- amorphous SiO2 with 4.1 OH per nm², WF6 adsorbed on a full inhibitor layer of bis(dimethylamino)dimethylsilane (bound by SiMe2(NMe2)2 + H* → SiC4H12N* + C2H7N; 2.1 per nm²), less one molecule per cell,, 1.45 nm² cell: rev-vdW-DF2//r2SCAN+rVV10 (remark: not checked against measurements; one patch of a glass that a learned potential made; the reference layer relaxed to a lower form; the slab has a lower form) E_ads of the molecule (negative = bound) -0.32 eV